Computed values

the H2O* + F* → HF* + OH* step on the (111) surface of Rh was studied in RPBE//rev-vdW-DF2 (remark: a lower minimum lies just before the saddle), where its ETS − EIS, with the reactants adsorbed separately as the initial state equals 0.16 eV.
Within optB88-vdW//rev-vdW-DF2, the ScHBr2* + H* → ScBr2* + H2* step on the (111) surface of Al3Sc with mixed Al/Sc termination (remark: the same calculation in rev-vdW-DF2 missed its lab check; the saddle is only one stage's, and another may be higher; DFT didn't follow the whole path) is found to have an ETS − EIS, with the reactants adsorbed separately as the initial state of 0.90 eV.
Within RPBE//rev-vdW-DF2, the Mo(C6H6)(CO)3* + O* → Mo(C6H6)(CO)2* + CO2* step on the (110) surface of Mo is found to have an ETS − EIS, with the reactants adsorbed separately as the initial state of 2.43 eV.
the reaction of adsorbed cyclo[C(CHCH2)CHCHCHCH] with adsorbed O to adsorbed cyclo[C(CHCH)CHCHCHCH] and OH on Ir(211) was studied in rev-vdW-DF2 (remark: this method missed its lab check), where its ETS − EIS, with the reactants adsorbed separately as the initial state equals 1.54 eV.
Within r2SCAN+rVV10//rev-vdW-DF2, the reaction Ru(C2H5)Cp(CO)2* + O* → Ru(C2H5)(CO)2* + cyclo[CH(O)CHCHCHCH]* on Ru(10-15) (remark: the same calculation in rev-vdW-DF2 missed its lab check; the saddle is only one stage's, and another may be higher; DFT didn't follow the whole path; the saddle is mainly another motion than the bond's breaking) is found to have an ETS − EIS, with the reactants adsorbed separately as the initial state of 1.85 eV.
Within rev-vdW-DF2, the reaction Ti(N(CH3)2)2Cl2* + Al(CH3)3* → Ti(N(CH3)2)2Cl* + Al(CH3)3Cl* on Al-terminated Al3Ti(110) (remark: this method missed its lab check; only an estimate, as no saddle converged) is found to have an ETS − EIS, with the reactants adsorbed separately as the initial state of 0.85 eV.
Within optB88-vdW//rev-vdW-DF2, the reaction W((CH3)3CN)2* + O* → W(CH3C(CH2)(CH3)N)((CH3)3CN)* + OH* on W(110) (remark: the same calculation in rev-vdW-DF2 missed its lab check) is found to have an ETS − EIS, with the reactants adsorbed separately as the initial state of 1.73 eV.
the reaction Ta(N(CH3)2)N* + H* → TaN* + HN(CH3)2* on N-terminated ε-TaN(10-11) was studied in RPBE//rev-vdW-DF2 (remark: the saddle is only one stage's, and another may be higher; a lower path, on which other bonds change too, may exist; DFT didn't follow the whole path), where its ETS − EIS, with the reactants adsorbed separately as the initial state equals 2.76 eV.
NbI(ads) + H(ads) → Nb(ads) + HI(ads) on Si-terminated NbSi2(10-12) was studied in r2SCAN+rVV10//rev-vdW-DF2 (remark: the same calculation in rev-vdW-DF2 missed its lab check), where its ETS − EIS, with the reactants adsorbed separately as the initial state equals 2.72 eV.
the step in which adsorbed WO2Cl2 and adsorbed SiH3 react to give adsorbed WO2Cl and adsorbed SiH3Cl on Si-terminated tetragonal WSi2(112) was studied in RPBE//rev-vdW-DF2, where its ETS − EIS, with the reactants adsorbed separately as the initial state equals 1.20 eV.
Within r2SCAN+rVV10//rev-vdW-DF2, the reaction AlH(CH3)2Cl* + NiCl* → Al(CH3)2Cl* + NiHCl* on the Al/Ni-terminated NiAl(110) surface (remark: the same calculation in rev-vdW-DF2 missed its lab check; only an estimate, as no saddle converged; the top lies below the separated reactants or products) is found to have an ETS − EIS, with the reactants adsorbed separately as the initial state of -0.11 eV.
Within optB88-vdW//rev-vdW-DF2, the elementary step MoI4(ads) + H(ads) → MoI3(ads) + HI(ads) on the Si-terminated (110) surface of Mo5Si3 (remark: the same calculation in rev-vdW-DF2 missed its lab check; only an estimate, as no saddle converged) is found to have an ETS − EIS, with the reactants adsorbed separately as the initial state of 1.52 eV.
Within RPBE//rev-vdW-DF2, the step in which adsorbed MoOCl4 and adsorbed SiH3 react to give adsorbed MoOCl3 and adsorbed SiH3Cl on Si-terminated tetragonal MoSi2(112) (remark: the surface itself rearranges; the path may rise further; only an estimate, as no saddle converged) is found to have an ETS − EIS, with the reactants adsorbed separately as the initial state of 0.71 eV.
Within optB88-vdW//rev-vdW-DF2, the reaction CH3CH(CH3)O* + N2H4* → CH3CH(CH3)OH* + NH2NH* on the N/Ti-terminated TiN(100) surface (remark: the same calculation in rev-vdW-DF2 missed its lab check; a lower minimum lies just before the saddle; the top lies below the separated reactants or products) is found to have an ETS − EIS, with the reactants adsorbed separately as the initial state of 0.43 eV.
the reaction TaBr5* + AlI2* → TaBr4* + AlBrI2* on Al-terminated Al3Ta(110) was studied in RPBE//rev-vdW-DF2 (remark: close to its periodic image, so may depend on the cell's size), where its ETS − EIS, with the reactants adsorbed separately as the initial state equals 0.31 eV.
Within optB88-vdW//rev-vdW-DF2, the reaction of adsorbed cyclo[C(CHCH2)CHCHCHCH] with adsorbed O to adsorbed cyclo[C(CHCH)CHCHCHCH] and OH on Co(0001) (remark: the same calculation in rev-vdW-DF2 missed its lab check) is found to have an ETS − EIS, with the reactants adsorbed separately as the initial state of 1.16 eV.
Within r2SCAN+rVV10//rev-vdW-DF2, the reaction AlH(CH3)2Cl* + Rh(CO)2* → Rh(CH3)(CO)2* + AlH(CH3)Cl* on Al/Rh-terminated RhAl(110) (remark: the same calculation in rev-vdW-DF2 missed its lab check; a bond is so stretched that an adsorbate may be little more than its pieces; the barrier may be far too high, as the path may not begin at the reactant's lowest pose) is found to have an ETS − EIS, with the reactants adsorbed separately as the initial state of 1.30 eV.
Within r2SCAN+rVV10//rev-vdW-DF2, the reaction Al(CH3CH(CH2)CH3)3* + IrCl(CO)3* → Al(CH3CH(CH2)CH3)3Cl* + Ir(CO)3* on Al/Ir-terminated IrAl(110) (remark: the same calculation in rev-vdW-DF2 missed its lab check; only an estimate, as no saddle converged) is found to have an ETS − EIS, with the reactants adsorbed separately as the initial state of 0.30 eV.
the step HI(ad) + O(ad) → OH(ad) + I(ad) on the Ni termination of δ-Ni2Si(100) in the b < a < c cell setting was studied in rev-vdW-DF2 (remark: this method missed its lab check), where its ETS − EIS, with the reactants adsorbed separately as the initial state equals 0.04 eV.
the reaction of adsorbed Ti(CH3)Cl3 with adsorbed H to give adsorbed TiCl3 and adsorbed CH4 on Al-terminated γ-TiAl(110) was studied in optB88-vdW//rev-vdW-DF2 (remark: the same calculation in rev-vdW-DF2 missed its lab check; a much lower path may exist), where its ETS − EIS, with the reactants adsorbed separately as the initial state equals 1.45 eV.
Within r2SCAN+rVV10//rev-vdW-DF2, the conversion of MoNF3* and H* to MoNF2* and HF* on the mixed Mo–N termination of β-Mo2N(001) (remark: the same calculation in rev-vdW-DF2 missed its lab check) is found to have an ETS − EIS, with the reactants adsorbed separately as the initial state of 2.52 eV.
Within optB88-vdW//rev-vdW-DF2, TaI5* + SiI3* → TaI4* + SiI4* on TaSi2(10-12) (Si termination) (remark: the same calculation in rev-vdW-DF2 missed its lab check; close to its periodic image, so may depend on the cell's size; a lower path, on which other bonds change too, may exist; the barrier may be far too high, as the path may not begin at the reactant's lowest pose; further bonds break past the saddle) is found to have an ETS − EIS, with the reactants adsorbed separately as the initial state of 0.64 eV.
Within optB88-vdW//rev-vdW-DF2, the reaction SiI* + H* → HI* + Si* on Si-terminated TiSi(210) (axes b < c < a) (remark: the same calculation in rev-vdW-DF2 missed its lab check; the saddle is only one stage's, and another may be higher; DFT didn't follow the whole path) is found to have an ETS − EIS, with the reactants adsorbed separately as the initial state of 1.72 eV.
the CH2C(O)CHNCH* + O* → CH2C(O)CHNC* + OH* step on the (111) surface of Cu was studied in r2SCAN+rVV10//rev-vdW-DF2 (remark: the same calculation in rev-vdW-DF2 missed its lab check), where its ETS − EIS, with the reactants adsorbed separately as the initial state equals 0.41 eV.
the NH3* + O* → NH2* + OH* step on the (110) surface of CoAl with mixed Al/Co termination was studied in optB88-vdW//rev-vdW-DF2 (remark: the same calculation in rev-vdW-DF2 missed its lab check; a lower minimum lies just before the saddle), where its ETS − EIS, with the reactants adsorbed separately as the initial state equals 0.94 eV.
Within rev-vdW-DF2, the reaction MoO2Br2* + H* → MoO2Br* + HBr* on Si-terminated Mo3Si(110) (remark: this method missed its lab check; only an estimate, as no saddle converged) is found to have an ETS − EIS, with the reactants adsorbed separately as the initial state of 1.64 eV.
Within optB88-vdW//rev-vdW-DF2, the reaction H2O* + O* → 2 OH* on Si-terminated MnP-type RhSi(011) (axes b < a < c) (remark: the same calculation in rev-vdW-DF2 missed its lab check; the barrier may be too low, as DFT didn't follow the whole path; a lower minimum lies just before the saddle; the top lies below the separated reactants or products) is found to have an ETS − EIS, with the reactants adsorbed separately as the initial state of -0.09 eV.
the CHCHCHCHCCHC* + O* → CCHCHCHCCHC* + OH* step on the (111) surface of Ni was studied in rev-vdW-DF2 (remark: this method missed its lab check), where its ETS − EIS, with the reactants adsorbed separately as the initial state equals 1.21 eV.